Computed values

formula & space group & case & theory & remark & hole effective mass (harmonic mean over directions) [m_0] \\
\hline
Al2AsSb & R3m & - & PBE & - & 0.178 \\
monoclinic sodium carbonate & - & (001) biaxial strain, ε∥ = +3%, ε⊥ = 0 & r2SCAN & doubtful & 3.384 \\
Y2TaNbO8 & Pnc2 & - & LDA & - & 2.751 \\
Sc3InO6 & R3 & - & mBJ & doubtful & 2.671 \\